DFT results

Formula & Space group & System & Method & Remark & Result \\
\hline
Σ9 (110)/(-7-78)[1-10] asymmetric tilt grain boundary in bcc Ta & - & - & PBEsol + SOC + Landauer transport & the same calculation in r2SCAN missed its lab check; may depend on the cell's size & Sharvin-corrected specific resistance 1.08 fΩ m²; average electron reflection coefficient, incident from the (110) grain 65.4 %; average electron reflection coefficient, incident from the (-7-78) grain 65.5 %; G/A (Landauer) 0.6057 ×10¹⁵ S/m² \\
tetragonal RuO$_{2}$ & P4$_{2}$/mnm & rutile-type, [001] uniaxial tension, all other stress components relaxed & r2SCAN & - & ε$_{trans}$ along [100] at ε$_{axial}$ = +1% -0.3 %; ε$_{trans}$ along [100] at ε$_{axial}$ = +2.5% -0.8 %; ε$_{trans}$ along [100] at ε$_{axial}$ = +5% -1.5 %; ε$_{trans}$ along [100] at ε$_{axial}$ = +7.5% -2.1 %; ε$_{trans}$ along [100] at ε$_{axial}$ = +10% -2.6 %; ε$_{trans}$ along [100] at ε$_{axial}$ = +12.5% -3.1 % \\
clean W(110) & - & Ga atom (in C2H6Ga; bonded to 2 C, and to 4 W of the surface) of the adsorbed product of the step GaMe3 → GaMe2* + Me*, adsorption density 0.88 nm⁻² & PBEsol ΔSCF on r²SCAN+rVV10 geometries & not checked against measurements; the product may have lower forms & work-function-corrected Ga 2p3/2 core-level shift relative to Ga bonded to 3 C in gaseous GaMe3 (adsorbate-free surface Φ added) -2.06 eV \\
the reaction HfCpCl3* + H* → HfCl3* + CpH* on Si-terminated HfSi(210) (axes b < c < a) & - & - & optB88-vdW//rev-vdW-DF2 & the same calculation in rev-vdW-DF2 missed its lab check; only an estimate, as no saddle converged & E$_{act}$ vs. separately adsorbed reactants 2.42 eV \\
rutile TiO$_{2}$ supercell (16 formula units) with 2 Sc and 1 W substituting for Ti atoms & - & lowest-energy configuration found, relaxed at zero stress, space group Cm, ideal rutile axes a ≤ b, single domain, clamped, 0 K & PBEsol & the same calculation in r2SCAN+rVV10 missed its lab check; the rutile cell can't hold a distortion that may lower it; functionals disagree on how polar it is; undoped rutile TiO2 comes out much too soft & minimum principal static relative permittivity 150; intermediate principal static relative permittivity 236; highest principal value of the static permittivity tensor 279 \\
clean Cu$_{2}$O(111) & - & surface Cu atom (bonded to O; 1.1 Å below the adsorbate-free surface's top heavy atom; one of 4 alike) beside reacted 1,3-dimethylimidazol-2-ylidene (turned into C5H8N2O (with O from the slab, with no bond to the surface)), adsorption density 0.81 nm⁻² & r²SCAN ΔSCF on r²SCAN+rVV10 geometries & its lab check passed, but had no case like this; another termination may be more stable; the surface is metastable, as it has a lower form; includes a rearrangement of the slab; its calibration, in a metal, may not carry over; other products may be lower; less sure for a transition metal in a compound & Cu 2p3/2 core ionization energy (relative to the vacuum level of the surface with no adsorbate, calibrated using one experimental peak) 937.57 eV \\
reaction Al(N(CH3)2)2(dmap)* → Al(N(CH3)2)(dmap)* + N(CH3)2* on Al-terminated Ni2Al3(10-11) & - & dmap: 1-dimethylamino-2-propoxide & harmonic transition-state theory on optB88-vdW//rev-vdW-DF2 & the same calculation in rev-vdW-DF2 missed its lab check on barriers; the barrier may be far too high, as the path may not begin at the reactant's lowest pose & log10 k$_{fwd}$ (s⁻¹) at 200 °C 0.8; log10 k$_{fwd}$ (s⁻¹) at 300 °C 2.8; log10 k$_{fwd}$ (s⁻¹) at 400 °C 4.3; log10 of the site-normalized backward rate constant in s⁻¹ at unit coverages, 300 °C -0.6; log10 of the reaction probability per incident gas molecule at 300 °C 0.0 \\
cristobalite-like GeSe2 & I-42d & Pd on Ge's site & r²SCAN+rVV10 with HSE06 band edges & - & ZPL of the conduction-band-to-defect transition (initial charge state 0) 1.46 eV; Franck-Condon shift d$_{FC}$ for capture of an electron by a center of charge 0 0.21 eV; mean phonon energy of the q → q − 1 electron-capture transition with q = 0 23 meV; lower-bound Huang-Rhys factor for capture of an electron by the defect with charge 0 9.1; classical ΔE$_{b}$ for nonradiative electron capture at charge 0 1.91 eV; emission FWHM at 300 K for electron capture in charge state 0 0.25 eV \\
interstitial O near the interface of amorphous HfO2 on amorphous In3GaZn2O8 & - & 5.1 Å into the amorphous HfO2 from interface 1, bonded to 3 Hf + 1 O at charge +2, bonded to 3 Hf at charge -2, Fermi level at the VBM of amorphous In3GaZn2O8, against O2 molecules & HSE06 & one site in one model; the defect moves or rebonds away from this site; a charge may be bound only by the small cell; not checked against measurements & E$_{form}$(q = +1) 1.11 eV \\
α-Al$_{2}$O$_{3}$ & R-3c & carbon–vacancy defect pair ($\mathrm{C_{Al}}$–$\mathrm{V_{O}}$), overall spin moment 0 μB when the defect charge is +3, 1 μB when it is +2, metastable arrangement when it is +2 & DD-r²SCAN & it has rearranged away from the named sites; one charge is never the lowest (negative U); an unsure charge correction; from an extrapolated curve; such barriers missed their lab check, and real ones can be far lower & E$_{b}$,n (classical, CC diagram, q = +3 before capture) 1.65 eV \\
amorphous Ga-Zn oxide (Ga:Zn = 1:2) & - & Zn atom (bonded to 4 O; 3.29 Å from the defect) at an O vacancy holding one H (charge +1; as H on metal; the missing O was bonded to 2 Ga and 1 Zn; nearest metals Zn at 1.9 Å, Ga at 2.0 Å, Ga at 2.4 Å, Zn at 3.2 Å and Ga at 3.3 Å) & LAK on r²SCAN geometries & such values missed their lab check; a learned potential made the glass & ⁶⁷Zn C_Q 21.2 MHz \\
Pb single atom + 2 V_Se2 (adjacent columns) in free-standing 1H-MoSe$_{2}$ monolayer & - & - & RPBE on r²SCAN+rVV10 geometries & not checked against measurements; leaving the opening costs more & permeation barrier across the sheet, referenced to the landing site 2.30 eV \\